DFT results

HfKS₂F [No. 11], Al incorporated on the Hf sublattice (Al_Hf) by HSE06 -> transition level above valence band (+3/+1) 0.72 eV, transition level below conduction band (+3/+1) 2.03 eV, transition level above valence band (+1/-1) 0.97 eV, transition level below conduction band (+1/-1) 1.78 eV
β-Ga₂O₃ [No. 12] by r2SCAN -> energy above hull 0.0 meV/atom, cohesive energy 4.93 eV/atom, density 5.93 g/cm³ [lab value: cohesive energy 4.9031 eV per atom (β, monoclinic, 0 K), density 5.88 g/cm³ (β, X-ray density)]
Y₂Si₉B₃₆C [No. 8], (201̄)-oriented surface, terminated by half a layer of Y over Si by r2SCAN -> work function 3.98 eV
TcP3 [Pnma], (011) surface, ending in P over TcP2, from the bulk band edges by HSE06 -> ionization potential 5.08 eV
Sc₁₁Ge₁₀ [No. 139], neutral vacant Ge site (Va_Ge), Wyck. 8h, x/a = 0.38, y/b = 0.38, z/c = 0, Ge-rich chemical potentials by r2SCAN -> formation energy 0.63 eV
GaCoFeTa [No. 216], (100)-oriented surface, terminated by TaGa over FeCo by r2SCAN -> work function 4.03 eV
ramsdellite TiO2 [Pnma], (001) surface, ending in O over O and Ti by r2SCAN -> tensile surface stress averaged over directions -0.5 N/m
AgLaSrTe₃ [No. 63], (010)-oriented surface, terminated by Sr over 2 Te by r²SCAN+rVV10 -> surface energy 0.50 J/m²
ordered Ge₀.₃₁₂₅Si₀.₆₈₇₅ [No. 8], (100)-oriented surface, terminated by Ge₂Si₂ over GeSi₃ and Ge₂Si₂, from the bulk band edges by r2SCAN -> ionization potential 4.89 eV
BiCuSe2 [Pnma], (100) surface, ending in Se over Se and Bi by r²SCAN+rVV10 -> empty surface states below conduction bottom 0.47 eV, tensile surface stress averaged over directions 1.3 N/m
chalcopyrite AlAgTe₂, Si incorporated on the Al sublattice (Si_Al) by DD-RSH-CAM (remark: further charges may be stable) -> transition level above valence band (+1/-1) 1.60 eV, transition level below conduction band (+1/-1) 0.89 eV
InCu₄Tb [No. 216], (111)-oriented surface, terminated by 3 Cu over Tb by r2SCAN -> work function 4.91 eV
Zr₂N₂Se [No. 194], Fe incorporated on the Zr sublattice (Fe_Zr) by r²SCAN with HSE06 band edges (remark: further charges may be stable) -> unpaired electrons (charge 0) 4, unpaired electrons (charge -1) 5
BiTaO4 [Pnna], Ta vacancy, in the growth that favours it most by r²SCAN with HSE06 band edges -> formation energy with Fermi level in mid gap 4.57 eV
TeSe₂ [No. 166], (101̄10)-oriented surface, terminated by Se over Se, Te and Se, from the bulk band edges by HSE06 -> ionization potential 5.59 eV
WIn₆O₁₂ [No. 148], Cr incorporated on the In sublattice (Cr_In) by HSE06 (remark: further charges may be stable) -> transition level above valence band (+3/+2) 1.02 eV, transition level below conduction band (+3/+2) 2.73 eV, transition level above valence band (+2/+1) 1.40 eV, transition level below conduction band (+2/+1) 2.36 eV, transition level above valence band (+1/0) 1.70 eV, transition level below conduction band (+1/0) 2.06 eV
BeZn₃Se₄ [No. 121], (110)-oriented surface, terminated by Se over 2 Zn, from the bulk band edges by r2SCAN -> electron affinity 3.49 eV
La2Cu2O5 [Pbam] by r2SCAN -> formation energy -2.39 eV per atom
Sr₆CaZrB₆O₁₈ [No. 148], (32̄1̄2)-oriented surface, terminated by O over O, from the bulk band edges by HSE06 -> electron affinity 0.93 eV
β-MoSi2 [P6222], N on Si's site by r²SCAN with HSE06 band edges -> transition level above valence band (-1/-3) 0.31 eV, transition level below conduction band (-1/-3) 0.23 eV
Mn2Co4GaSi [R-3m], (10-11) surface, ending in half a plane of Ga over Co by r2SCAN -> moment within spheres of topmost atoms (Co) 1.57 μB, moment within spheres of topmost atoms (Mn) 3.68 μB
SnIn₂MgAs₄ [No. 121], (110)-oriented surface, terminated by MgSnAs₂ over In₂As₂, from the bulk band edges by HSE06 -> ionization potential 5.35 eV
MgCN2 [R-3m], interstitial Mg, in the growth that favours it most by r²SCAN with HSE06 band edges -> formation energy with Fermi level at valence band top (charge +2) -0.62 eV, formation energy with Fermi level at valence band top (charge +1) 1.53 eV
VMg₂BiO₆ [No. 63], neutral vacant O site (Va_O), lattice site 8e, (x, y, z) = (0.17, 0, 0), at the O-rich chemical potential by r2SCAN -> formation energy 4.58 eV